Computed values

Task: estimate the GGA-PBEsol result for ZrPtZnIn (F-43m, cubic).
Answer: volume 18 Å³/atom

Task: estimate the HSE06 hybrid DFT result for Ba2SrSb2AsP3 (Cm, monoclinic).
Answer: volume 29 Å³/atom

Q: What does PET-OMAD-S+D3(BJ) (machine-learned potential) give for RbInPH (P63mc)?
A: The volume is 23 Å³/atom.

Task: estimate the r2SCAN meta-GGA result for ordered ScAl0.25Ga0.75 (Cm, monoclinic) (10 GPa).
Answer: density of states within about 0.2 eV of the Fermi level 0.881 states/eV per atom

Task: estimate the GGA-PBEsol result for BaCu3Si (R3m, rhombohedral).
Answer: formation energy -0.1 eV/atom

Q: What does HSE06 hybrid DFT give for Na3RbAg2Bi2 (Pm, monoclinic)?
A: The calculated band gap is 0.7 eV.

Q: What does HSE12s+SOC give for CaLiZrIn (F-43m, cubic)?
A: The volume is 24 Å³/atom.

Task: estimate the r2SCAN meta-GGA result for MgScNi (I4mm, tetragonal).
Answer: resistivity times mean free path, ρλ (in the basal plane) 14.60 10⁻¹⁶ Ω m² and resistivity times mean free path, ρλ (along c) 10.05 10⁻¹⁶ Ω m²

Task: estimate the PBEsol+D3(BJ)+SOC result for NaYSSe (R3m, rhombohedral) (remark: without LO-TO splitting).
Answer: highest zone-center phonon frequency 267 cm-1

Task: estimate the r2SCAN meta-GGA result for WNb2 (P-1, triclinic) (cell parameters taken from WMo2).
Answer: density of states within about 0.2 eV of the Fermi level 0.797 states/eV per atom

Q: What does rVV10 give for Al4O4I3Br (Cm, monoclinic) (cell parameters taken from Sc4O4I3Br) (remark: without LO-TO splitting)?
A: The highest zone-center phonon frequency is 693 cm-1.

Task: estimate the HSE06+D3 result for β-GaS (P63/mmc, hexagonal) (+1% [11-20] uniaxial strain).
Answer: calculated smallest direct gap 2.708 eV, energy relative to the unstrained cell 0.722 meV/atom and uniaxial stress, positive in tension 1.077 GPa
In the lab, unstrained GaS (hexagonal, P63/mmc) shows a smallest direct gap of 3.05 eV.

Q: What does HSE12s give for Ca3AuN (Pm-3m) (+2.4% uniaxial strain along [001])?
A: The calculated band gap is 0.0 eV.

Task: estimate the HSEsol result for W2Re (Cmmm, orthorhombic).
Answer: volume 15 Å³/atom

Task: estimate the PBEsol+SOC result for RbIn2TlSe4 (P-6m2, hexagonal).
Answer: calculated band gap 0.6 eV

Task: estimate the HSE12 result for Sc2NbSi2 (P4/mbm, tetragonal).
Answer: volume 18 Å³/atom

Task: estimate the r2SCAN meta-GGA result for TiRh5 (Cmmm, orthorhombic) (5 GPa) (remark: without LO-TO splitting).
Answer: highest zone-center phonon frequency 268 cm-1

Q: What does GGA-PBEsol give for L12 CrPt3 (Pm-3m, cubic)?
A: The net magnetic moment is 0.7 μB/atom.
When CrPt3 (Pm-3m) is measured, the saturation moment per atom is 0.545 μB (Cu3Au type, 0 K, ordered state).

Task: estimate the r2SCAN meta-GGA result for In2Al2PBi3 (P3m1) (on the lattice of In2Al2PSb3) (remark: without LO-TO splitting).
Answer: highest zone-center phonon frequency 431 cm-1

Task: estimate the HSE06 hybrid DFT result for ordered Cd0.5Zn0.5S (Pmn21, orthorhombic) (cell parameters taken from CdZnSe2).
Answer: calculated band gap 2.1 eV

Task: estimate the PBEsol+D3(BJ) result for Ba2Mg2TeSe3 (Pm).
Answer: formation energy -1.5 eV/atom

Q: What does HSE06 hybrid DFT give for Ta3TiC4 (Pmmm, orthorhombic)?
A: The calculated band gap is 0.0 eV.

Q: What does BLYP give for Pt5SiP (P4/mmm)?
A: The density of states within about 0.2 eV of the Fermi level is 0.446 states/eV per atom.

Q: What does GGA-PBEsol give for Zn4SnSiO8 (F-43m, cubic)?
A: The mean electron effective mass is 0.24 m_e.